compound; case; method; remark; result
Si3Ge (P-4m2) with Te on 4.17% of the Si sites (1.5×10²¹ cm⁻³); ordered alloy, periodic array of neutral dopants, site beside 2 Si and 2 Ge, at the undoped r2SCAN lattice, site symmetry mm2, no spin-orbit coupling; TASK on r2SCAN geometries; "the same calculation in HSE06 missed its lab check; another form is close in energy, and other methods may prefer it"; "optical effective mass m*_opt from rigidly filling the undoped host's conduction band with as many electrons 0.455 mₑ; bare plasma energy for the same number of electrons in the rigid bands of the undoped host 3.02 eV"
2H polytype of MoS2 (P63/mmc) with rhenium replacing 12.5% of the molybdenum (2.3×10²¹ dopant atoms per cm³); layered bulk, periodic dopants (q = 0), undoped r2SCAN+rVV10 cell, w/o SOC; TASK on r2SCAN+rVV10 geometries; the same calculation in HSE06 missed its lab check; "optical effective mass m*_opt from rigidly filling the undoped host's conduction band with as many electrons 0.873 mₑ; bare plasma energy for the same number of electrons in the rigid bands of the undoped host 1.91 eV"
SiGe (F-43m) with Bi on 0.926% of the Si sites (2.2×10²⁰ cm⁻³); ordered alloy, periodic array of neutral dopants, at the undoped r2SCAN lattice, no spin-orbit coupling; TASK on r2SCAN geometries; the same calculation in HSE06 missed its lab check; "optical effective mass m*_opt from rigidly filling the undoped host's conduction band with as many electrons 0.306 mₑ; bare plasma energy for the same number of electrons in the rigid bands of the undoped host 0.988 eV"
hexagonal SiC (4H, P6₃mc) with 3.0×10²¹ Sb atoms/cm³ occupying 6.25% of the Si positions; periodically repeated neutral dopants, k site coordinated by 4 C, r2SCAN lattice constants of the pristine host, site symmetry 3m, no SOC; LAK on r2SCAN geometries; "the same calculation in HSE06 missed its lab check; another form is close in energy, and other methods may prefer it"; "optical effective mass m*_opt from rigidly filling the undoped host's conduction band with as many electrons 0.522 mₑ; bare plasma energy for the same number of electrons in the rigid bands of the undoped host 2.83 eV"
3C-SiC (F-43m) with As on 3.7% of the C sites (1.8×10²¹ cm⁻³); periodic array of neutral dopants, at the undoped r2SCAN lattice, no spin-orbit coupling; r2SCAN; the same calculation in HSE06 missed its lab check; "optical effective mass m*_opt from rigidly filling the undoped host's conduction band with as many electrons 0.381 mₑ; bare plasma energy for the same number of electrons in the rigid bands of the undoped host 2.55 eV"
Si3Ge (P-4m2 phase) in which phosphorus substitutes for 2.08% of the germanium (2.5×10²⁰ P atoms per cubic centimeter); ordered alloy phase, periodic dopants in the neutral charge state, undoped r2SCAN lattice vectors, spin-orbit effects omitted; LAK on r2SCAN geometries; the same calculation in HSE06 missed its lab check; "optical effective mass m*_opt from rigidly filling the undoped host's conduction band with as many electrons 0.450 mₑ; bare plasma energy for the same number of electrons in the rigid bands of the undoped host 0.877 eV"
As-doped 2H-WSe2 (P63/mmc) with 1% of Se sites substituted (3.2×10²⁰ cm⁻³); layered bulk, periodic dopants (q = 0), undoped r2SCAN+rVV10 cell, w/o SOC; TASK on r2SCAN+rVV10 geometries; "the same calculation in HSE06 missed its lab check; the sampled k-points may miss some valleys"; "hole optical effective mass (undoped host, same hole concentration, jellium background) 0.820 mₑ; unscreened plasmon energy of the undoped host at matched hole density in a homogeneous neutralizing background 0.736 eV"
hexagonal SiC (4H, P6₃mc) with 1.3×10²¹ Al atoms/cm³ occupying 2.78% of the Si positions; periodic supercell, dopant charge state q = 0, h site next to 4 C, undoped r2SCAN cell parameters, site point group 3m, SOC not included; TASK on r2SCAN geometries; "the same calculation in HSE06 missed its lab check; another form is close in energy, and other methods may prefer it"; "rigid-band m*_opt of the dopant-free host at matched hole concentration 1.01 mₑ; unscreened plasma energy of the undoped host in the rigid-band approximation at the same hole concentration 1.35 eV"
bulk SiGe (F-43m) in which 1.56% of the silicon sites are occupied by indium (impurity density 3.7×10²⁰ cm⁻³); ordered alloy phase, periodic dopants in the neutral charge state, undoped r2SCAN lattice vectors, spin-orbit effects omitted; TASK on r2SCAN geometries; the same calculation in HSE06 missed its lab check; "rigid-band m*_opt of the dopant-free host at matched hole concentration 0.273 mₑ; unscreened plasma energy of the undoped host in the rigid-band approximation at the same hole concentration 1.36 eV"
heavily Te-doped Si3Ge (P-4m2) with 2.08% substitution on the Ge sublattice (2.5×10²⁰ cm⁻³); ordered alloy phase, periodic dopants in the neutral charge state, undoped r2SCAN lattice vectors, spin-orbit effects omitted; r2SCAN; the same calculation in HSE06 missed its lab check; "optical effective mass m*_opt from rigidly filling the undoped host's conduction band with as many electrons 0.433 mₑ; bare plasma energy for the same number of electrons in the rigid bands of the undoped host 1.27 eV"
Si3Ge (P-4m2) with In on 2.08% of the Si sites (7.5×10²⁰ cm⁻³); ordered alloy, periodic array of neutral dopants, site beside 2 Si and 2 Ge, at the undoped r2SCAN lattice, site symmetry mm2, no spin-orbit coupling; TASK on r2SCAN geometries; "the same calculation in HSE06 missed its lab check; another form is close in energy, and other methods may prefer it"; "rigid-band m*_opt of the dopant-free host at matched hole concentration 0.315 mₑ; unscreened plasma energy of the undoped host in the rigid-band approximation at the same hole concentration 1.82 eV"
Si (Fd-3m) with Te on 1.85% of the Si sites (9.2×10²⁰ cm⁻³); periodic array of neutral dopants, at the undoped r2SCAN lattice, no spin-orbit coupling; TASK on r2SCAN geometries; the same calculation in HSE06 missed its lab check; "optical effective mass m*_opt from rigidly filling the undoped host's conduction band with as many electrons 0.361 mₑ; bare plasma energy for the same number of electrons in the rigid bands of the undoped host 2.65 eV"
Tl-doped Si (Fd-3m, 3.12 at.% substitutional Tl, 1.5×10²¹ cm⁻³); neutral dopants in a periodic supercell, undoped r2SCAN lattice parameters, without SOC; TASK on r2SCAN geometries; the same calculation in HSE06 missed its lab check; "rigid-band m*_opt of the dopant-free host at matched hole concentration 0.362 mₑ; unscreened plasma energy of the undoped host in the rigid-band approximation at the same hole concentration 2.43 eV"
SiGe (space group F-43m) doped with Tl to 1.5×10²¹ cm⁻³ (6.25% substitution of Si); ordered alloy phase, periodic dopants in the neutral charge state, undoped r2SCAN lattice vectors, spin-orbit effects omitted; TASK on r2SCAN geometries; the same calculation in HSE06 missed its lab check; "rigid-band m*_opt of the dopant-free host at matched hole concentration 0.321 mₑ; unscreened plasma energy of the undoped host in the rigid-band approximation at the same hole concentration 2.51 eV"
heavily Sb-doped Si3Ge (P-4m2) with 6.25% substitution on the Ge sublattice (7.5×10²⁰ cm⁻³); ordered alloy phase, periodic dopants in the neutral charge state, undoped r2SCAN lattice vectors, spin-orbit effects omitted; HSE06 on r2SCAN geometries; "this method missed its lab check; the sampled k-points may miss some valleys"; "m*e,opt of the undoped host at matched carrier density with jellium compensation 0.428 mₑ; bare free-carrier plasmon energy of the impurity-free host with the same number of added electrons in jellium 1.56 eV"
cubic SiC (3C, F-43m) with 3.7% of the silicon atoms replaced by bismuth (1.8×10²¹ cm⁻³); neutral dopants in a periodic supercell, undoped r2SCAN lattice parameters, without SOC; HSE06 on r2SCAN geometries; this method missed its lab check; "optical effective mass m*_opt from rigidly filling the undoped host's conduction band with as many electrons 0.371 mₑ; bare plasma energy for the same number of electrons in the rigid bands of the undoped host 2.58 eV"